DFT results

When YbFe4Ge2 [P42/mnm] is calculated with r2SCAN, the Fe–Ge nearest-neighbor distance is 2.44 angstrom and the Yb–Ge nearest-neighbor distance is 2.95 angstrom.

When Li3In(BO3)2 [P21/c] is calculated with r2SCAN, the formation energy per atom is -2.4 eV atom⁻¹.

When Ca3Ni4Si4 [I-43m] is calculated with r2SCAN, the G is 54.8 GPa, the elastic modulus is 140 GPa, the Poisson's ratio (μ) is 0.28, the density ρ is 4.25 g/cm³, the bulk modulus is 104 GPa and the elastic anisotropy index Aᵁ is 0.04.

We ran r²SCAN+rVV10 on ZnMoO4 [C2/c] and found that its incompressibility is 66 GPa.

When B-type Lu2Si2O7 is calculated with r2SCAN, the energy separation between the two highest valence bands is 0.09 eV.

We ran r2SCAN on Sc2NiSn6 [Cmmm] and found that its resistivity × MFP, worst axis is 39.1 ×10⁻¹⁶ Ω m².

We ran r²SCAN+rVV10 on C6H16Cl2P2Sn [P-1] and found that its incompressibility is 13 GPa.

When Zr6AuC4 [Cmcm] is calculated with r2SCAN, the lightness (L*) is 71, the redness (a*) is 1, the yellowness (b*) is 1 and the C* is 2.

We ran r2SCAN on BaCu2Sn [P63/mmc] and found that its spectral extent of optical hyperbolicity is 0.00 eV and its average interband dielectric loss factor ε″ over the 800–2500 nm band is 19.

When 193Ir Mössbauer spectroscopy of HfZr2NiIr2Ga3 [Amm2] is calculated with r2SCAN, the Ir Mössbauer isomer shift with respect to iridium metal is 1.37 mm/s.

We ran HSE06 on NaGa2VO6 [C2/c] and found that its calculated minimum direct energy gap is 4.40 eV and its calculated fundamental gap including spin–orbit effects is 4.37 eV.

When TlMnSnCl5 [C2/c] is calculated with r²SCAN+U+rVV10, the AFM–PM transition temperature TN is 2.1 K, the mean-field transition temperature TMF is 4.2 K, the Curie–Weiss temperature is -5.4 K and the width of the magnon spectrum is 0.50 meV.

When LiAcIrO5 [C2/c] is calculated with r²SCAN shifted to the HSE06 gap, the calculated onset–gap separation (E_onset − E_gap) is 0.22 eV, the energy at which direct absorption first reaches 10 per micrometre is 1.86 eV, the direct optical absorption coefficient α at λ = 589 nm is 11 per μm and the maximum theoretical PV efficiency for a 0.5-micrometer-thick absorber (direct absorption only) is 23.3 %.

When C2H9CoNO7P2 [P-1] is calculated with r²SCAN+U+rVV10, the 2p-projected electron count per C site in the occupied bands is 3.1, the centre of gravity of the occupied C 2p states with respect to the top of the valence band is -4.89 eV, the 3p-projected electron count per P site in the occupied bands is 1.3, the centre of gravity of the occupied P 3p states with respect to the top of the valence band is -5.73 eV, the 2p-projected electron count per O site in the occupied bands is 5.0 and the centre of gravity of the occupied O 2p states with respect to the top of the valence band is -3.68 eV.

We ran r²SCAN+rVV10 on TeSe [I4/m] and found that its ε2 at 3 eV excluding the intraband (Drude) term is 20 and its ε2 at 5 eV excluding the intraband (Drude) term is 2.0.

When CoTaS4 [Pmn21] is calculated with r²SCAN+rVV10, the electron m* (∥ a) is 0.44 m_e, the electron effective mass me* along the c direction is 2.9 m_e and the effective electron mass in the b direction is 7.9 m_e.

We ran r2SCAN on Hf6FeAl2 [P-62m] and found that its Drude plasma frequency is 3.06 eV, its vF,rms is 2.81 ×10⁵ m/s, its ρλ is 17.7 ×10⁻¹⁶ Ω m², its smallest principal plasma frequency is 1.55 eV, its largest intraband plasma frequency is 4.83 eV and its product of bulk resistivity and mean free path (ρ0λ) along the optimal axis is 8.42 ×10⁻¹⁶ Ω m².

When YSc3O [P21/c] is calculated with r2SCAN, the density of electronic states at εF is 0.64 per eV per atom.

When Na2TeBr6 [R-3] is calculated with r²SCAN+rVV10 shifted to the HSE06 gap, the energy at which direct absorption first reaches 1 per micrometre is 3.37 eV, the calculated onset–gap separation (E_onset − E_gap) is 0.15 eV, the energy at which direct absorption first reaches 10 per micrometre is 3.37 eV, the direct optical absorption coefficient α at λ = 589 nm is 0.00 per μm and the maximum theoretical PV efficiency for a 0.5-micrometer-thick absorber (direct absorption only) is 1.8 %.

When CaAg2Sn2 [I4/mmm] is calculated with r2SCAN, the 450 nm reflectance is 50 %, the 550 nm reflectance is 44 %, the 633 nm reflectance is 42 % and the 650 nm reflectance is 41 %.

We ran r²SCAN+rVV10 on CeBr4 [P2/c] and found that its electron density-of-states effective mass is 43 m_e, its CB effective density of states at room temperature is 7.1e+21 cm^-3, its energy of the next conduction band above the lowest one is 0.00 eV, its hole effective mass is 2.5 m_e, its valence-band density-of-states effective mass is 5.7 m_e and its valence-band effective DOS at room temperature is 3.4e+20 cm^-3.

When Ba3In4Sn2 [C2/m] is calculated with r2SCAN, the elastic constant C44 is 24.1 GPa, the elastic constant C55 is 17.0 GPa, the elastic constant C66 is 29.7 GPa, the elastic constant C15 is -9.5 GPa, the elastic constant C25 is -2.1 GPa and the elastic constant C35 is -10.9 GPa.

We ran r2SCAN on Hf3Zr3CoAl2 [P-62m] (remark: metallic, and in good metals electrons carry most of the heat) and found that its Pugh ratio (K/G) is 1.83, its vl is 4.82 km s⁻¹, its shear sound velocity is 2.71 km s⁻¹, its mean sound velocity vm is 3.01 km s⁻¹, its Debye temperature is 331 K and its minimum lattice thermal conductivity is 0.78 W/m-K.

We ran r2SCAN on ScHf5N5 [C2/m] and found that its ε2 at 0.5 eV excluding the intraband (Drude) term is 55, its ε2 at 0.75 eV excluding the intraband (Drude) term is 37, its ε2 at 1 eV excluding the intraband (Drude) term is 27, its ε2 at 1.25 eV excluding the intraband (Drude) term is 30, its ε2 at 1.5 eV excluding the intraband (Drude) term is 24 and its ε2 at 2 eV excluding the intraband (Drude) term is 15.